With HSE06-D3(BJ)//r2SCAN+rVV10, we obtain for the reaction Ru(tmm)(CO)3 → Ru(tmm)(CO)2* + CO (Ru(tmm)(CO)3 = tricarbonyl(trimethylenemethane)ruthenium) at a full inhibitor layer of butanoic acid (bound by nPrCOOH + NH2* → C4H7O2* + NH3; 4.3 per nm²), less one molecule per cell, on amorphous Si3N4 film surface with NH2 and NH site densities of 4.3 and 4.3 nm⁻², respectively (1.16 nm² supercell) (remark: not checked against measurements; its edge-sharing tetrahedra may be unusually reactive; one patch of a glass that a learned potential made; the slab has a lower form) a transition-state energy (relative to the separated reactants) of 1.67 eV, an activation barrier (from the adsorbed state) of 2.28 eV, a shift of the transition-state energy by the inhibitor (inhibited less uninhibited surface, each at its best site) of 0.83 eV, a reaction energy (from the separated reactants to the adsorbed products) of 0.88 eV and a reaction energy (from the separated reactants to the separated products) of 0.99 eV.
With optB88-vdW//r2SCAN+rVV10, we obtain for the reaction [O]* + Hf(NMe2)4 → NMe2* + [O]Hf(NMe2)3 (Hf(NMe2)4 = tetrakis(dimethylamido)hafnium) at a full inhibitor layer of butanoic acid (bound by nPrCOOH → C4H7O* + O* + ½ H2; 4.0 per nm²) on clean W(110) (1.48 nm² supercell) (remark: not checked against measurements; from a constrained structure, not a true saddle; the true top may be higher) a transition-state energy (relative to the separated reactants) of 0.96 eV and an activation barrier (from the adsorbed state) of 2.15 eV.
Calculations on the reaction Si2H6 → SiH2(SiH3)* + H* on a-Al2O3 with a surface OH coverage of 7.2 per nm² (1.11 nm² supercell) with r2SCAN+rVV10 (remark: this method missed its lab check on barriers; a lower path may exist; one patch of a glass that a learned potential made; the saddle may be that of another motion; the slab has a lower form) yield a transition-state energy (relative to the separated reactants) of 0.77 eV.
With optB88-vdW//r2SCAN+rVV10, we obtain for the reaction O-H* + Ta(NMe2)5 → O-Ta(NMe2)4* + HNMe2 (Ta(NMe2)5 = pentakis(dimethylamido)tantalum) at a full inhibitor layer of (dimethylamino)trimethylsilane (bound by SiMe3(NMe2) + H* → SiC3H9* + C2H7N; 2.8 per nm²) on a-SiO2 with a surface OH coverage of 4.1 per nm² (1.45 nm² supercell) (remark: not checked against measurements; a higher saddle may lie on the way; one patch of a glass that a learned potential made; the slab has a lower form) a transition-state energy (relative to the separated reactants) of 2.22 eV, an activation barrier (from the adsorbed state) of 3.16 eV and a shift of the transition-state energy by the inhibitor (inhibited less uninhibited surface, each at its best site) of 3.68 eV.
Calculations on the reaction [C5HF6O2]* + HfCp(NMe2)3 → NMe2* + [C5HF6O2]Hf(C5H5)(NMe2)2* (HfCp(NMe2)3 = (cyclopentadienyl)tris(dimethylamido)hafnium) at a full inhibitor layer of hexafluoroacetylacetone (enol) (bound by Hhfac + OH* → C5HO2F6* + H2O; 2.5 per nm²) on a-HfO2 with a surface OH coverage of 6.7 per nm² (1.19 nm² supercell) with HSE06-D3(BJ)//r2SCAN+rVV10 (remark: not checked against measurements; from a constrained structure, not a true saddle; one patch of a glass that a learned potential made) yield a transition-state energy (relative to the separated reactants) of 4.03 eV and an activation barrier (from the adsorbed state) of 4.65 eV.
With rev-vdW-DF2//r2SCAN+rVV10, we obtain for the reaction Ru(C6H6)(chd) → C12H13Ru* + H* (by C-H scission; Ru(C6H6)(chd) = (benzene)(1,3-cyclohexadiene)ruthenium) on bare Ru(0001) (1.01 nm² cell) (remark: r2SCAN+rVV10 missed its lab check on barriers; crowded by its periodic images) a transition-state energy (relative to the separated reactants) of -2.62 eV.